First-principles data

formula  system  theory  remark  result
Te solute occupying a host-atom site in the Σ5 (310)/[001] symmetric tilt GB of fcc Cu  0.20 nm² of GB area per Te atom, stretched perpendicular to the GB plane at 0 K, in-plane lattice parameters fixed, bicrystal of 40 sites, 3.6 Å minimum width, GBs 12 Å apart, strain measured from the undoped bicrystal length, tension taken as positive  DFT-PBEsol  not fully relaxed  stress along the loading direction at 18% strain 8.2 GPa
a-Al₂O₃ surface, F surface density 7.2 nm⁻²  reaction Al* + 3 F* + TMEDA(g) → Al vacancy + AlF3(TMEDA)(g) (TMEDA = tetramethylethylenediamine) at a top Al atom (originally bonded to 2 O and 2 F), cell area 1.11 nm²  r2SCAN+rVV10  not checked against measurements; one patch of a glass that a learned potential made; the surface is metastable, as it has a lower form  total reaction energy per atom removed 1.02 eV
midpoint of the 1/6[112̄](111) slip path in a random fcc Cu₀.₅Au₀.₅ alloy  no segregation  RPBE on r2SCAN geometries  not checked against measurements  generalized stacking fault energy per unit area 97.7 mJ/m²
second transition state in the aqueous cleavage of the Si-Si bond of SiH2(OH)-SiH2BH3⁻ (a cluster model of boron-doped silicon) by HF2⁻  3 further explicit waters, etchant at 1 mol/L, associative path; at this point: Si-Si breaks and 2 H transfers  B3LYP-D4/C-PCM  continuum solvation is poor at so high a charge  Si–Si(leaving group) distance 2.895 Å; unsigned wavenumber of the imaginary mode 369 1/cm
gas-phase reaction NbF4(OH) → NbF4 + OH  -  a collision-limit estimate on ωB97M-V//PBE0-D3(BJ)  not checked against measurements  upper limit of log10 k∞ (k∞ in s⁻¹) at 200 °C -27.5; upper limit of log10 k∞ (k∞ in s⁻¹) at 300 °C -19.6; upper limit of log10 k∞ (k∞ in s⁻¹) at 400 °C -14.0
amorphous In-Zn-O with In:Zn = 1:3  Zn atom (bonded to 4 O; 3.83 Å from the defect) at an O vacancy (charge 0; the missing O was bonded to 1 In and 3 Zn; nearest metals Zn at 1.6 Å, Zn at 1.8 Å, In at 1.9 Å, Zn at 3.1 Å and Zn at 3.2 Å)  DFT-r2SCAN  not checked against measurements; a learned potential made the glass; it may ionize in a larger cell; with the core hole its sign may differ  ΔEB(Zn 1s, initial state) with respect to the pristine-film Zn average 0.18 eV; Zn 1s binding energy shift without final-state effects, relative to the same atom in the absence of the defect -0.11 eV
decomposition of adsorbed SiH₃SiH₂ to adsorbed SiH₃ and adsorbed SiH₂ on the Mo(110) surface  -  r2SCAN+rVV10//rev-vdW-DF2  not checked against measurements  energy change of the surface reaction, each species adsorbed on its own -1.89 eV
free-standing (010) slab of polar orthorhombic (Pca21) ZrO₂ with 6 cation layers  biaxially strained by +3%, bare surfaces, polar axis [001]  r2SCAN on r2SCAN+rVV10 geometries  not checked against measurements  energy of the bulk counterpart under the same strain above the strain-free bulk P21/c phase 103.4 meV per cation